First-principles data

| Formula | System | Method | Remark | ε(+1/-1) − E$_{VBM}$ (orthorhombic HfO$_{2}$) [eV] |
|---|---|---|---|---|
| interstitial H near the orthorhombic HfO$_{2}$(100)/amorphous SiO$_{2}$ interface | amorphous SiO$_{2}$ layer, 0.7 Å away from interface 1, bonded to 1 oxygen when the charge is +1 and to 1 silicon when it is -1 | HISS | one site in one model; the same calculation in HSE06 missed its lab check | 4.81 |